Simulation summary

gaseous COBr⁻, singlet, in loosely held pieces, anion of: bromooxocarbon
functional: ωB97X-D3(BJ)
harm. freq. (mode 1/3, ascending): 71 cm^-1
harm. freq. (mode 2/3, ascending): 153 cm^-1
harm. freq. (mode 3/3, ascending): 2201 cm^-1

the reaction Rh(C2H4)2(Cp)* + H* → Rh(C2H4)2* + CpH* on Rh(111) precovered with 5.1 H per nm², 1.57 nm² cell
functional: harmonic transition-state theory on RPBE//rev-vdW-DF2
remark: the barrier may be too low, as DFT didn't follow the whole path; DFT didn't follow the whole path; may be too fast, as any rise to the separated fragments isn't counted
200 °C forward rate constant per site at unit coverages, log10(k/s⁻¹): 4.1
300 °C forward rate constant per site at unit coverages, log10(k/s⁻¹): 5.7
400 °C forward rate constant per site at unit coverages, log10(k/s⁻¹): 6.9

β-Ga2O3, lithium substituting for gallium next to lithium substituting for gallium, most favourable atomic arrangement for each defect charge
functional: DD-r²SCAN
remark: not checked against measurements
Ω_rel for q = -1 with EF at the valence-band maximum: 6.2 Å3
relaxation volume ΔV_rel of the -1 charge state, Fermi energy at the conduction band edge: -1.0 Å3

Cl atom transfer from adsorbed SiCl2I2 to the Si-terminated (112) surface of tetragonal MoSi2, leaving SiClI2*
functional: harmonic transition-state theory on RPBE//rev-vdW-DF2
remark: the path may rise further; the barrier may be far too high, as the path may not begin at the reactant's lowest pose; only an estimate, as no saddle converged
log10 of the reverse rate constant in s⁻¹ at 300 °C, per site at unit coverages: 0.9
log₁₀ of the surface reaction probability per collision from the gas phase at 300 °C: -8.1

gaseous Ti(C17H29)(C7H7) (C17H29 has SMILES CC(C)c1c[c-](C(C)C)c(C(C)C)c1C(C)C, C7H7 has SMILES C1=CC=C[CH-]C=C1), from the crystal with space group P21/c, 4 formula units per primitive cell, hypothetical packing copied from the Zr analogue
functional: rev-vdW-DF2
permanent dipole moment: 2.57 D
mean Ti-C bond length: 2.279 Å

single Na adatom on suspended graphene with a tetravacancy made by removing one C atom and its three neighbours, each of its 6 edge atoms terminated by one H
functional: r²SCAN+rVV10
remark: this method missed its lab check
E_sheet + E_free atom − E_sheet+atom at the most stable site: 1.41 eV
ETS − E_free atom for penetration through the sheet: -0.77 eV
energy at the most stable site relative to bulk Na: -0.28 eV
formation energy of the pass-through transition state, referenced to bulk Na: 0.36 eV
energy relative to an adatom on the pristine sheet at its deepest site: -0.49 eV
transition-state energy for passing through the sheet, relative to an adatom on the pristine sheet: 0.15 eV

clean (0001) surface of Ru, reaction WCl5 → WCl4* + Cl* (dissociative adsorption), A = 1.01 nm² per surface cell
functional: r²SCAN+rVV10
R(W-Cl) in the transition-state geometry, bond broken: 3.12 Å
lower-bound estimate of the transition structure's imaginary frequency: 119 cm^-1

TiO2 in the rutile structure with La on 2 of the Ti sites and 1 O site left vacant in 8 formula units, most stable configuration considered, (110) epilayer with 0% biaxial strain, P1 symmetry, undistorted rutile axes ordered so that a ≤ b
functional: DFT (PBEsol)
remark: the same calculation in PBEsol on the r2SCAN+rVV10 structure missed its lab check; the rutile cell is partly reconstructed; for one orientation of the dopants
high-frequency dielectric constant along a: 4.95
ε∞ along b: 5.03
c-axis electronic dielectric constant: 5.47

MgCp2 adsorbed on bare bixbyite Y2O3(111), molecular adsorbate, areal density 0.52 nm⁻²
functional: r²SCAN+rVV10
remark: partly dissociated, with a bond stretched by over 18%
d_min(C_ads-Y_surf): 2.88 Å
d_min(Mg_ads-O_surf): 1.91 Å
largest Mg-C bond length change upon adsorption: 1.659 Å
maximum adsorption-induced C–C bond length change: -0.014 Å

Mg/Hf co-substituted wurtzite Al0.67Sc0.33N with cation-site fractions of 8.33% Mg and 8.33% Hf, zero pressure, one Al24Sc16Hf4Mg4N48 SQS, single-domain state
functional: r²SCAN+rVV10
remark: not checked against measurements
elastic tensor component C11: 284 GPa
elastic tensor component C12: 155 GPa
elastic tensor component C13: 137 GPa
elastic tensor component C33: 140 GPa
elastic tensor component C44: 107 GPa

rhombohedral LaAlO3 (R-3c), Mg on Al's site, in its lowest form at each charge
functional: HSEsol
remark: rough, as the host's stress is far from linear; not checked against measurements
lowest principal elastic dipole moment at charge -1 and EF = Ev (positive sign: defect expands the lattice): 8.3 eV
intermediate principal value of the force dipole tensor (elastic dipole, positive for dilation of the crystal) in the -1 charge state, EF at the valence band top: 9.4 eV
largest elastic dipole eigenvalue at charge -1, Fermi energy at the valence-band maximum (positive if the lattice expands): 9.4 eV

wurtzite GaN (P63mc), S migration by the interstitial mechanism, path: the lowest for long-range travel within one plane, charge 0
functional: DFT (PBEsol)
remark: a rival form or path lies close; not checked against measurements
ΔVm (> 0 if the migration barrier rises under compression): -0.5 Å3
strain derivative of the migration barrier for biaxial strain in the (001) plane (tensile positive): -21 meV/%
smallest signed change in migration barrier per unit tensile strain over all orientations, uniaxial stress along [100]: -40 meV/%
largest (most positive) strain coefficient of the migration energy among orientations, under uniaxial tension along [100]: 59 meV/%

V_O near the a-HfO2/a-In3GaZn2O8 interface, 0.8 Å into the amorphous HfO2 from interface 1, total charge +2, reaction: H in the O vacancy + H on a nearby anion → the vacancy + H2
functional: HISS
remark: one path at one site in one model; may include a change elsewhere in the stack; the reactants have a lower arrangement; not checked against measurements
forward energy barrier: 0.05 eV
EFS − EIS: -0.85 eV

intermediate in the oxidative addition reaction RhCl(CO)2 + SiH4 → RhH(SiH3)Cl(CO)2 in the gas phase, singlet, with both the reactant and the product bonds
functional: PW6B95-D3(BJ)//ωB97X-D3(BJ)
remark: not checked against measurements
298 K enthalpy referenced to the isolated reactants: -71.2 kJ mol⁻¹

amorphous Ga-Zn oxide (Ga:Zn = 1:1), Ga atom (bonded to 4 O at 1.84 to 1.90 Å), defect-free, quenched sample 1
functional: LAK on r²SCAN geometries
remark: such values missed their lab check; a learned potential made the glass
C_Q (e²qQ/h) of ⁷¹Ga: 7.3 MHz

Mo((CH3)3CN)(N(CH3)2)2 adsorbed on Mo(110)
functional: rev-vdW-DF2
nearest-neighbour distance from adsorbate Mo to surface Mo: 2.40 Å
d_min(C–Mo), adsorbate C to surface Mo: 2.62 Å
d_min(N–Mo), adsorbate N to surface Mo: 2.14 Å
longest intra-adsorbate C-C bond length: 1.54 Å
longest molybdenum-nitrogen bond length in the adsorbate: 2.14 Å
longest carbon-nitrogen bond length in the adsorbate: 1.50 Å

amorphous In-Ga-Zn oxide (In:Ga:Zn = 1:3:6), O atom (neighbours Ga at 1.86 Å (which has 4 O), Ga at 1.91 Å (3 O), Zn at 1.92 Å (4 O); 3.08 Å from the defect) at an O vacancy holding one H (charge 0; as H on metal; the missing O was bonded to 1 Ga and 3 Zn; nearest metals Ga at 1.8 Å, Zn at 1.9 Å, Zn at 2.4 Å, Zn at 2.7 Å and Ga at 2.9 Å)
functional: HSE06 on r²SCAN geometries
remark: a learned potential made the glass; it may ionize in a larger cell; this form is never the stable one in HSE06
integrated s spin density within the atom's PAW sphere: 0.014 electrons
p-orbital spin population in the atom's PAW sphere: 0.064 electrons

low-density amorphous SiO2, one triplet O2 molecule, at rest in the lowest-energy site of one cell, centered 3.03 Å from the nearest atom of the pristine glass, shortest O–O contact 3.07 Å
functional: r²SCAN+rVV10
remark: the glass is a bond-switching model; the search can miss sites where the gas takes an electron or reacts
q_Bader(molecule): -0.02 e
proportion of the isolated molecule's spin that remains localised on it: 0.99
bond length of the molecule: 1.225 Å
largest single-atom displacement of the glass network: 0.09 Å
distortion energy of the glass matrix: 0.00 eV

gaseous tris(acetylacetonato)rhodium (Rh(acac)3), O atom (bonded to C and Rh; one of 6 alike), in the isolated-molecule limit
functional: HSE06 ΔSCF on r²SCAN+rVV10 geometries
remark: its lab check passed, but lacked some of these elements
O 1s binding energy (referenced to the vacuum level, calibrated to one measured line): 536.75 eV
O 1s binding energy shift relative to O bonded to 2 H in gas-phase H2O: -3.15 eV

HfF4(100) surface, reaction Hf* + 4 F* + 3 CH3COOH(g) → Hf vacancy + HfF(CH3COO)3(g) + 3 HF(g) at a top Hf atom (originally bonded to 6 F), surface area of 1.52 nm² per cell
functional: ωB97M-V//r²SCAN+rVV10
remark: r2SCAN+rVV10 missed its lab check on which materials etch
energy change of the overall reaction per etched atom: 3.70 eV

gas-phase reaction Al(CH3CH(CH2)CH3)2(CH3) → Al(CH3CH(CH2)CH3)(CH3)2 + CH3CHCH2
functional: r²SCAN-D4//PBE0-D3(BJ)
remark: the same calculation in ωB97M-V missed its lab check on main-group barriers
enthalpy of activation at 298 K for a single step: 127.0 kJ mol⁻¹

3C-SiC (F-43m), vacancy of C next to a vacancy of Si, 3C polytype, charge +1, spin 3/2, about C3v symmetry, nucleus: Si with 4 C at 1.84 to 1.89 Å, 1.84 Å from the atom with the most spin, mean of 6 alike
functional: PBEsol on HSE06 geometries
remark: a state with opposed spins is lower; not HSE06's ground state
integrated spin magnetization in the atom's Voronoi volume: 0.016 electrons

bare tungsten(110), reaction HfCp(NMe2)3 → Hf(C5H5)(NMe2)2* + NMe2* (HfCp(NMe2)3 = (cyclopentadienyl)tris(dimethylamido)hafnium) at a full inhibitor layer of N,N-dimethylaniline (bound by PhNMe2 → C8H10N* + ½ H2; 2.0 per nm²), A = 1.48 nm² per cell
functional: rev-vdW-DF2//r²SCAN+rVV10
remark: not checked against measurements; from a constrained structure, not a true saddle
ETS relative to the separated reactants: 5.84 eV
activation barrier from the adsorbed state: 6.66 eV
inhibitor-induced shift in transition-state energy (inhibited minus uninhibited surface, each at its best site): 8.22 eV

Al (Fm-3m), random distribution of interstitial hydrogen, defect-to-lattice-site ratio 12.0:100
functional: DFT (PBEsol)
density of states at the Fermi level: 0.38 states/(eV atom)

second saddle point along the reaction path for Si–O bond rupture by HCl in water-solvated Si(OSiH3)(OH)2-OSiH3 (cluster model for SiO2), 3 further explicit waters, etchant at 1 mol/L, its parts already together, associative path; at this point: Si-O breaks
functional: ωB97M-V/SMD//B3LYP-D4
Si–O(leaving group) Wiberg bond index: 0.19
central Si atomic charge (IAO): 1.76 e
IAO-derived partial atomic charge on the O being displaced: -0.87 e

zinc-blende BP (F-43m), yttrium substituting for boron
functional: HSE06 hybrid DFT
shortest Y–P bond length, q = +2: 2.42 Å
Y dopant offset from the lattice site at q = +2: 0.85 Å
shortest Y–P bond length, q = +1: 2.43 Å
Y dopant offset from the lattice site at q = +1: 0.83 Å
shortest Y–P bond length, q = 0: 2.45 Å
Y dopant offset from the lattice site at q = 0: 0.84 Å

NiSi (Pnma), phosphorus substituting for silicon
functional: LAK + defect scattering theory
remark: not checked against measurements
direction-averaged residual resistivity per atomic percent in the dilute limit: 2.51 μΩ cm per at.%

gas-phase reaction C6H5NH2 + cyclo[OSiH2OSiH2] → C6H5NHSiH2OSiH2OH, second reactant: a molecular model of a siloxane ring of two Si; surface modeled: silica
functional: ωB97M-V//ωB97X-D3(BJ)
κ_Eck at 100 °C for the highest-lying TS: 1
κ_Eck at 200 °C for the highest-lying TS: 1
κ_Eck at 300 °C for the highest-lying TS: 1
κ_Eck at 400 °C for the highest-lying TS: 1

Cl atom loss from gaseous GeCl2(NH3) to form GeCl(NH3)
functional: B2GP-PLYP-D3(BJ)//ωB97X-D3(BJ)
remark: not checked against measurements
bond strength (BDE, 0 K): 4.13 eV

the gas-phase dissociative electron attachment e⁻ + ReO2Cl2 → ReOCl2 + O⁻
functional: ωB97M-V//ωB97X-D3(BJ)
remark: not checked against measurements
Eth (thermochemical, 0 K): 3.96 eV

gas-phase dissociative ionization e⁻ + SnMeI3 → SnI3 + CH3⁺ + 2 e⁻
functional: ωB97M-V//ωB97X-D3(BJ)
remark: not checked against measurements
Eth (thermochemical, 0 K): 12.38 eV

bare TiN(100), WF6 adsorbed on a full inhibitor layer of bis(dimethylamino)dimethylsilane (bound by SiMe2(NMe2)2 → SiC4H12N* + C2H6N*; 1.1 per nm²), less one molecule per cell,, 1.78 nm² cell
functional: transition-state theory on optB88-vdW//r²SCAN+rVV10
remark: not checked against measurements; its electronic state is in doubt; with estimated vibrations
Ea(molecular desorption, 400 °C) in the Arrhenius rate law: 3.47 eV
log10 k_des (k_des in s⁻¹) for desorption of the intact molecule at 250 °C: -15.5
log10 k_des (k_des in s⁻¹) for desorption of the intact molecule at 400 °C: -8.1
log10 k_des (k_des in s⁻¹) for desorption of the intact molecule at 550 °C: -3.4